CdSnSe2 [P4mm] was studied in rVV10, where its D(E) averaged from about 0.2 eV below to about 0.2 eV above E_F equals 0.195 states/eV per atom and its avg. Fermi velocity v_F equals 4.587 10⁵ m/s.

WVS4 [P-6m2] was studied in LDA (VWN), where its D(E) averaged from about 0.2 eV below to about 0.2 eV above E_F equals 0.505 states/eV per atom and its maximum spin magnetic moment on a single atom equals 0.000 Bohr magnetons.

Cu [I4/mmm] was studied in DFT-PBEsol, where its D(E) averaged from about 0.2 eV below to about 0.2 eV above E_F equals 0.305 states/eV per atom and its avg. Fermi velocity v_F equals 10.88 10⁵ m/s.

Sr2VReO6 [Fm-3m] was studied in DFT (r2SCAN), where its D(E) averaged from about 0.2 eV below to about 0.2 eV above E_F equals 0.410 states/eV per atom, its spin polarization near the Fermi level equals 23.61 % and its maximum spin magnetic moment on a single atom equals 0.611 Bohr magnetons.

Within DFT-PBE, PdNi3Si4 [Pm] (+1.5% biaxial strain in the (001) plane, other dimensions held) is found to have a D(E) averaged from about 0.2 eV below to about 0.2 eV above E_F of 0.268 states/eV per atom.

Within DFT-PBE, Ni4N [R-3m] is found to have a D(E) averaged from about 0.2 eV below to about 0.2 eV above E_F of 1.359 states/eV per atom, a spin polarization near the Fermi level of -52.93 %, a maximum spin magnetic moment on a single atom of 0.658 Bohr magnetons and an E − E(P-43m) of 94.89 meV per atom.

Within DFT-PBEsol, MgCoO2 [R-3m] is found to have a D(E) averaged from about 0.2 eV below to about 0.2 eV above E_F of 0.693 states/eV per atom, an avg. Fermi velocity v_F of 1.268 10⁵ m/s, a spin polarization near the Fermi level of -100 % and a maximum spin magnetic moment on a single atom of 2.587 Bohr magnetons.

A two-dimensional structure of Fe2SbPSe6 (under an in-plane biaxial strain of +1.5%) was studied in revPBE, where its D(E) averaged from about 0.2 eV below to about 0.2 eV above E_F equals 0.783 states/eV per atom, its spin polarization near the Fermi level equals -78.48 % and its maximum spin magnetic moment on a single atom equals 0.809 Bohr magnetons.

Within DFT (LDA), MnFeCoSn [F-43m] (under uniaxial strain of -2.25% in the [110] direction) is found to have a D(E) averaged from about 0.2 eV below to about 0.2 eV above E_F of 0.881 states/eV per atom, an avg. Fermi velocity v_F of 1.486 10⁵ m/s, a spin polarization near the Fermi level of 66.79 % and a maximum spin magnetic moment on a single atom of 2.705 Bohr magnetons.

Pt2CuAl [P4/mmm] (+3% [110] uniaxial strain, lateral dimensions fixed) was studied in DFT-PBE, where its D(E) averaged from about 0.2 eV below to about 0.2 eV above E_F equals 0.197 states/eV per atom, its avg. Fermi velocity v_F equals 5.952 10⁵ m/s, its strain-induced change in total energy equals 11.59 meV per atom and its uniaxial tensile stress (negative in compression) equals 8.418 GPa.

MoTiTe4 [P-3m1] (fixed HfTiTe4 cell) was studied in DFT-PBE, where its D(E) averaged from about 0.2 eV below to about 0.2 eV above E_F equals 0.594 states/eV per atom.

Within WC, Nb2CAl MAX phase [P63/mmc] is found to have a D(E) averaged from about 0.2 eV below to about 0.2 eV above E_F of 0.403 states/eV per atom.